[r2SCAN+rVV10] IrAl(001)/KNbO3(001)/IrAl(001) capacitor (P4mm film, Ir-terminated electrodes) under short-circuit boundary conditions, 17-cation-layer film, KO termination, CsCl-structured IrAl strained to the film lattice, abrupt monodomain model (remark: not checked against measurements; the electrode is strained by up to 6.1%; sensitive to the k-mesh; carriers spilled into the film in r2SCAN+rVV10, so barriers and fields reflect a pinned band edge, not the interface): D-field in the middle of the film = 26.7 μC/cm²
[transition-state theory on ωB97M(2)//PBE0-D3(BJ)] gas-phase reaction SiCl4 + NH3 → SiCl3(NH2) + HCl (remark: not checked against measurements; the barrier from the reactants' complex may be much higher): log10 k_eff (s⁻¹) per molecule at 100 Pa co-reactant pressure and 200 °C = -5.7, log10 k_eff (s⁻¹) per molecule at 100 Pa co-reactant pressure and 300 °C = -4.2, log10 k_eff (s⁻¹) per molecule at 100 Pa co-reactant pressure and 400 °C = -3.1